Computed values

When Sc$_2$Ru$_3$Ga (Cmmm, No. 65) is calculated with WC, the density of states within about 0.2 eV of the Fermi energy is 0.900 states/eV per atom.
We ran GGA-PBEsol on La$_2$Au (P$\bar{3}$m1, No. 164) (lattice fixed to that of La$_2$Ir) and found that its density of states within about 0.2 eV of the Fermi energy is 1.496 states/eV per atom, its ħω_p (directional average) is 3.634 eV, its c-axis Drude plasma frequency is 3.661 eV, its product of resistivity and electron mean free path in the ab plane is 13.94 10⁻¹⁶ Ω m² and its ρ × λ parallel to the c axis is 13.67 10⁻¹⁶ Ω m².
We ran HSE on Ta2W2Mo (I4mm) and found that its density of states within about 0.2 eV of the Fermi energy is 0.462 states/eV per atom, its isotropic shear modulus μ (Hill approximation) is 100.8 GPa, its E$_{Hill}$ is 268.9 GPa, its c$_{11}$ is 456.6 GPa, its c$_{12}$ is 181.6 GPa and its c$_{13}$ is 175.9 GPa.
We ran HSE03 on InVO$_2$ (R$\bar{3}$m, No. 166) ([0001], [1$\bar{1}$00] shear strain component = +4.5%) and found that its density of states within about 0.2 eV of the Fermi energy is 0.044 states/eV per atom, its spin polarization near the Fermi level is -20.18 %, its maximum site-projected spin moment is 1.666 μB, its strain-induced change in total energy is 3.441 meV/atom and its τ is 1.838 GPa.
When ZrNi$_2$Sn (P6$_3$/mmc, No. 194) (lattice fixed to that of ZrNi$_2$Al) is calculated with r²SCAN, the density of states within about 0.2 eV of the Fermi energy is 0.674 states/eV per atom.
When RuNi$_4$ (R$\bar{3}$m, No. 166) is calculated with HSE (remark: doubtful: the cell isn't fully relaxed), the density of states within about 0.2 eV of the Fermi energy is 0.473 states/eV per atom, the spin polarization near the Fermi level is -47.39 % and the maximum site-projected spin moment is 1.299 μB.
We ran GGA-PBEsol on TiNi$_3$ (Pm$\bar{3}$m, No. 221) (lattice fixed to that of TiRh$_3$) and found that its density of states within about 0.2 eV of the Fermi energy is 0.835 states/eV per atom, its average Fermi velocity is 1.316 10⁵ m/s and its maximum site-projected spin moment is 0.000 μB.
When TaZr$_2$MoP$_4$ (Pmm2, No. 25) (lattice fixed to that of TaNb$_2$MoP$_4$) is calculated with HSE, the density of states within about 0.2 eV of the Fermi energy is 0.382 states/eV per atom.